First-principles data

| Formula | Space group | System | Functional | WF [eV] |
|---|---|---|---|---|
| Ba1 Pd1 Pt1 Sn2 (001) surface | No. 129 | top layer Ba, then Pt | r²SCAN | 1.81 |
| Sc2ZrN3 | Immm | (011) surface, ending in half a plane of Sc over N and Zr | r²SCAN | 2.54 |
| Fe1 S6 Ti3 (11-20) surface | No. 163 | top layer S (out of 3 S), then 2 S (out of 3 S), FeTi₃, 3 S, 3 S and FeTi₃ | r²SCAN | 5.50 |
| inverse perovskite Ba3PbO | Pm-3m | (111) surface, ending in half a plane of O over Ba3Pb | r2SCAN+rVV10 | 2.65 |
| Al2 Ba3 Si2 (011) surface | No. 71 | top layer Ba, then Si | r²SCAN | 2.13 |
| Ag6 F12 Zr1 (11-20) surface | No. 148 | top layer AgF, then F | r²SCAN | 6.27 |
| Al1 La1 Zn2 (110) surface | No. 63 | top layer La, then Al | r²SCAN | 3.10 |
| CrNiB3 | Cmcm | (010) surface, ending in Ni over B | r²SCAN | 5.05 |